Computed values

## AlB2-type NbB2, +0.8% equibiaxial strain in (10-10)
HSE06 results
remark: without LO-TO splitting
highest zone-center phonon frequency: 831 cm-1

## Ag2SnSTe2 (P3m1)
HSE06 results
remark: without LO-TO splitting
highest zone-center phonon frequency: 216 cm-1

## LuScB2O6 (R-3)
PBEsol results
remark: without LO-TO splitting
highest zone-center phonon frequency: 1228 cm-1

## ScZn2Al3 (P6/mmm)
r²SCAN results
remark: without LO-TO splitting
highest zone-center phonon frequency: 454 cm-1

## Ta6As5P (P-62m)
MACE-MPA-0 (machine-learned potential) results
remark: without LO-TO splitting
highest zone-center phonon frequency: 292 cm-1

## CsIrTe2 (P63/mmc)
r²SCAN results
remark: without LO-TO splitting
highest zone-center phonon frequency: 173 cm-1

## BiGaF6 (R-3)
r²SCAN results
remark: without LO-TO splitting
highest zone-center phonon frequency: 583 cm-1

## K6O2S (P-31m), at 6 gigapascals
PBEsol0 results
remark: without LO-TO splitting
highest zone-center phonon frequency: 368 cm-1